Computed values

The etch step (*O)3Si(CH3) + HF(g) + NH3(g) → (*O)3SiF + CH4(g) + NH3(g) (HF replacing CH3, with NH3 as the proton's relay) on amorphous SiO2 with 4.1 Si-CH3 per nm² (at the Si that starts bonded to O at 1.62, O at 1.64, O at 1.67 and C at 1.85 Å, whose 1.85 Å bond breaks, 1.45 nm² cell) was studied in r²SCAN+rVV10 (remark: not checked against measurements; one patch of a glass that a learned potential made; one site of one small amorphous model), where its total adsorption energy of the two co-adsorbed reactants (negative for exothermic adsorption) equals -1.14 eV. Within RPBE//r²SCAN+rVV10, the etch step (*Si)(*SiH)2SiF + HF(g) + HF(g) → (*SiH)2SiF2 + *SiH + HF(g) (HF breaking the Si-Si back bond, with a second HF as the proton's relay) on H-terminated Si(110) (one H per surface Si atom) (1.25 nm² surface cell) (remark: not checked against measurements) is found to have a total adsorption energy of the two co-adsorbed reactants (negative for exothermic adsorption) of -0.31 eV, a ΔE (separated reactants → separated products) of -0.65 eV, an energy of reaction from infinitely separated reactants to surface-bound products prior to desorption of -0.73 eV and an energy required to desorb the volatile reaction product of 0.08 eV. Within RPBE//r²SCAN+rVV10, the etch step (*Ge)(*GeH)(*Si)Si(OH) + HF(g) + H2O(g) → (*Ge)(*GeH)SiF(OH) + *SiH + H2O(g) (HF breaking the Si-Si back bond, with H2O as the proton's relay) on (100)-oriented Si0.5Ge0.5 with every surface dimer passivated as Si–OH and Ge–H, on alternate sides of the dimer row (1.22 nm² surface cell, reaction at Si breaking its 2.36 Å bond, initial-state bond distances 1.66 Å (O), 2.36 Å (Si), 2.40 Å (Ge) and 2.47 Å (Ge)) (remark: not checked against measurements; one random arrangement of the alloy) is found to have a total adsorption energy of the two co-adsorbed reactants (negative for exothermic adsorption) of -0.61 eV. Within HSE06-D3(BJ)//r²SCAN+rVV10 with a ωB97M-V cluster correction, the etch step (*N)2(*NH)ZrF + HF(g) + H2O(g) → (*N)2ZrF2···*NH2 + H2O(g) (HF adding across the Zr-N back bond (to *NH), with H2O as the proton's relay; Zr in place of the reacting Si atom; the site also has a dative bond to *NH) on (0001)-oriented β-Si3N4 covered by NH2 and NH species at respective areal densities of 6.0 and 6.0 per nm² (1.50 nm² surface cell) (remark: not checked against measurements) is found to have a total adsorption energy of the two co-adsorbed reactants (negative for exothermic adsorption) of -1.24 eV, a ΔE (separated reactants → separated products) of -1.70 eV, an energy of reaction from infinitely separated reactants to surface-bound products prior to desorption of -2.03 eV and an energy required to desorb the volatile reaction product of 0.33 eV. The etch step *GaCl2 + *N + HF(g) + HF(g) → *GaCl2-F + *N-H + HF(g) (HF splitting its H-F bond over GaCl2 and N, with a second HF as the proton's relay) on GaN(0001), with three Cl for every four top Ga atoms (1.05 nm² cell) was studied in rev-vdW-DF2//r²SCAN+rVV10 (remark: not checked against measurements; the polar slab has an unscreened field), where its total adsorption energy of both molecules before reaction, negative if bound equals -0.72 eV. Within HSE06-D3(BJ)//r²SCAN+rVV10 with a ωB97M-V cluster correction, the etch step (*Ge)(*GeH)2GeH + HF(g) + H2O(g) → (*Ge)(*GeH)2GeF + H2(g) + H2O(g) (HF replacing H, with H2O as the proton's relay) on Ge(110), with one H on each top Ge atom (1.36 nm² cell) (remark: not checked against measurements) is found to have a total adsorption energy of the two co-adsorbed reactants (negative for exothermic adsorption) of -0.62 eV, a ΔE (separated reactants → separated products) of -0.32 eV, an energy of reaction from infinitely separated reactants to surface-bound products prior to desorption of -0.66 eV and an energy required to desorb both gaseous products of 0.34 eV.